According to PBEsol + Landauer transport, cobalt replacing nickel at a Σ9 (221)/[1-10] symmetrical tilt grain boundary in NiAl with the CsCl structure (GB solute coverage = 4.06 atoms nm⁻²) (remark: the same calculation in r2SCAN missed its lab check on pure metals' clean boundaries; a lower structure may exist; the solute hardly binds there; the solute's site lies off the boundary plane; what a magnetic solute adds depends strongly on the functional; the functionals differ on the solute's moment; may not be converged; its magnetic state is unsure) has a spin-up channel area-specific resistance of 2.13 fΩ m² and a specific resistance of the spin-down channel of 2.13 fΩ m². According to r2SCAN + T-matrix and Boltzmann transport, Ca on C's site in 4H-SiC (P63mc) (4H polytype, hexagonal (h) C site, charge +2, Ca relaxed off the site, no free-carrier scattering, 1e20 defects/cm³, averaged over directions) (remark: this method missed its lab check on dopants that give free carriers; the defect's scattering is probably a little low; may not be converged in the phonon mesh; rough, as its electronic state depends on the k-points) has a 200 K lattice thermal conductivity of 233 W/m-K, a 400 K lattice thermal conductivity of 108 W/m-K and a 600 K lattice thermal conductivity of 76.6 W/m-K. According to r2SCAN, the La<sub>Zr</sub>–H<sub>i</sub> pair in monoclinic ZrO<sub>2</sub> (lowest-energy configuration for each charge state) (remark: not checked against measurements) has a lowest eigenvalue of the elastic dipole tensor in charge state -2, with the Fermi level at the VBM (positive for lattice expansion) of 14.6 eV, an intermediate principal value of the elastic dipole tensor (positive = expansive) for charge state -2, Fermi level at the VBM of 17.1 eV and a largest principal value of the elastic dipole tensor in charge state -2 with the Fermi level at the VBM (positive for lattice expansion) of 25.7 eV. At the r2SCAN+rVV10 level, a surface O atom (bonded to 3 Al, and to Hf of the adsorbate; 1.9 Å below the adsorbate-free surface's top heavy atom) beside intact adsorbed Hf(OiPr)4 on amorphous Al2O3 with 7.2 OH per nm² (coverage 0.45 per nm²) (remark: one small patch, and a learned potential made the glass; the surface is metastable, as it has a lower form) shows a smallest bond length d(O–Al) of 1.78 Å, a maximum bond distance r<sub>max</sub>(O–Al) of 1.85 Å and an interatomic distance of the O-Hf bond (substrate to adsorbate) of 2.81 Å. At the collision-limit rate theory on ωB97M-V//ωB97X-D3(BJ) level, the gas-phase ligand exchange TaH3F2 + BH3 → TaH4F + BH2F (remark: not checked against measurements; no saddle was found, and the real rate may be far lower; the pair may be trapped as a complex) shows a log10 k<sub>∞</sub> at 100 °C (upper limit, k<sub>∞</sub> in cm³ molecule⁻¹ s⁻¹) of -19.2, a log10 k<sub>∞</sub> at 200 °C (upper limit, k<sub>∞</sub> in cm³ molecule⁻¹ s⁻¹) of -16.8, a log10 k<sub>∞</sub> at 300 °C (upper limit, k<sub>∞</sub> in cm³ molecule⁻¹ s⁻¹) of -15.2 and a log10 k<sub>∞</sub> at 400 °C (upper limit, k<sub>∞</sub> in cm³ molecule⁻¹ s⁻¹) of -14.0. At the r2SCAN level, an O atom (bonded to 4 Zn; 3.28 Å from the defect) at interstitial H (charge -1; as a hydroxyl; nearest metals Zn at 2.5 Å, Zn at 2.5 Å, Zn at 2.6 Å, Zn at 2.6 Å and Zn at 2.9 Å) in amorphous Ga-Zn-O with Ga:Zn = 1:5 (remark: not checked against measurements; a learned potential made the glass; it may ionize in a larger cell; metals trap two of the electrons, and in HSE06 such forms are almost never as stable as charge +1; includes a lasting rearrangement of the glass; without the cell's charged background, about 0.2 eV higher per unit of positive charge; with the core hole its sign may differ) shows an initial-state O 1s binding energy relative to the average for oxygen in the defect-free film of 0.01 eV and an O 1s binding energy shift without final-state effects, relative to the same atom in the absence of the defect of 0.06 eV. According to r2SCAN, Pt on Zn's site in MgZn7Se8 (F-43m) (an ordered alloy, on the 4b site with 4 Se neighbours at a mean 2.47 Å) (remark: this charge state isn't settled) has a shortest Pt–Se separation, defect charge +1 of 2.50 Å and an off-center displacement of Pt (charge state +1) of 0.03 Å. According to r2SCAN, the B<sub>Ga</sub>–F<sub>i</sub> pair in GaN (charge -1, C3v symmetry, local vibrational mode: the 2nd highest of 7) has a change in harmonic wavenumber when the defect's boron-11 atom is replaced by boron-10 of 3.9 cm-1 and a ν<sub>harm</sub>(¹⁵N) − ν<sub>harm</sub>(¹⁴N) for substitution of one N at a distance of 2.16 Å from the defect F of -6.4 cm-1.